Calculated properties

Task: estimate the rSCAN result for TiBr$_3$Cl in P2 (remark: doubtful: it includes the strain energy of another functional's geometry).
Answer: energy of mixing from TiCl4 and TiBr4 in the P2/c structure 1.233 meV/atom